Computed values

Formula & Symmetry & Case & Theory & Remark & Directionally averaged hole effective mass (harmonic mean) [m0] \\
\hline
triclinic Mo$_{2}$O$_{2}$Br$_{3}$Cl$_{5}$ & P1 & - & r2SCAN+rVV10 & doubtful & 1.706 \\
trigonal Pb$_{5}$CdS$_{6}$ & P-3m1 & - & r2SCAN & - & 0.229 \\
rhombohedral YBr$_{3}$ (yttrium bromide) & R-3 & 2D sheet, 1-layer-thick film & r2SCAN+D3(BJ) & doubtful & 1.405 \\
tetragonal NaLiSeO$_{4}$ & I-4 & - & r2SCAN & doubtful & 7.914 \\